Computed values

PET-OMat-S (machine-learned potential) predicts that Ti₁₂Al₆C₅N [P-31m] has a shear modulus (Hill average) of 110.5 GPa, a Young's modulus (Hill average) of 260.4 GPa, a highest zone-centre vibration of the computed cell of 671.5 cm⁻¹, an energy of mixing from Ti2AlN and Ti2AlC in the P63/mmc structure of -4.548 meV/atom, a Poisson's ratio (Hill average) of 0.179 and a longitudinal speed of sound in a polycrystal of 8.361 km/s.

MACE-MPA-0 (machine-learned potential) predicts that Ni2Cu3Al5 [Cm] has a shear modulus (Hill average) of 67.73 GPa, a Young's modulus (Hill average) of 172.5 GPa, a Poisson's ratio (Hill average) of 0.274, a longitudinal speed of sound in a polycrystal of 6.327 km/s, a transverse speed of sound in a polycrystal of 3.531 km/s and an elastic Debye temperature of 491.1 K.

SevenNet-l3i5 (machine-learned potential) predicts that MgPb₄Se₅ [C2/m] has a shear modulus (Hill average) of 23.00 GPa, a Young's modulus (Hill average) of 59.38 GPa, a Poisson's ratio (Hill average) of 0.291, a longitudinal speed of sound in a polycrystal of 3.256 km/s, a transverse speed of sound in a polycrystal of 1.769 km/s and an elastic Debye temperature of 193.1 K.

PET-OMat-S (machine-learned potential) predicts that LiBaGaP₂ [C2/m] has a shear modulus (Hill average) of 29.01 GPa, a Young's modulus (Hill average) of 71.34 GPa, a Poisson's ratio (Hill average) of 0.230, a longitudinal speed of sound in a polycrystal of 4.513 km/s, a transverse speed of sound in a polycrystal of 2.673 km/s and an elastic Debye temperature of 311.9 K.

optB88-vdW predicts that Ba2SrCaP2O [Immm] has a shear modulus (Hill average) of 33.48 GPa, a Young's modulus (Hill average) of 82.78 GPa, an energy of mixing from Ba2Sr2P2O and Ba2Ca2P2O in the I4/mmm structure of 11.20 meV/atom, a Poisson's ratio (Hill average) of 0.236, a longitudinal speed of sound in a polycrystal of 4.816 km/s and a transverse speed of sound in a polycrystal of 2.830 km/s.

PET-OMAD-S (machine-learned potential) predicts that In₂Ga₃P₄As [Imm2] has a shear modulus (Hill average) of 35.06 GPa, a Young's modulus (Hill average) of 89.86 GPa, a highest zone-centre vibration of the computed cell of 359.2 cm⁻¹, a Poisson's ratio (Hill average) of 0.281, a Vickers hardness (empirical estimate) of 5.294 GPa and a longitudinal speed of sound in a polycrystal of 4.960 km/s.

GGA-PBEsol predicts that CsAgSnCl₆ [P312] has a shear modulus (Hill average) of 4.25 GPa, a Young's modulus (Hill average) of 11.61 GPa, an elastic constant C11 of 24.23 GPa, an elastic constant C12 of 15.76 GPa and an elastic constant C13 of 9.97 GPa.

PET-OMat-S (machine-learned potential) predicts that MgLa3Zn4 [R-3m] has a shear modulus (Hill average) of 18.71 GPa, a Young's modulus (Hill average) of 49.25 GPa, an elastic constant C11 of 76.88 GPa, an elastic constant C12 of 37.05 GPa, an elastic constant C13 of 28.10 GPa and an elastic constant C33 of 65.04 GPa.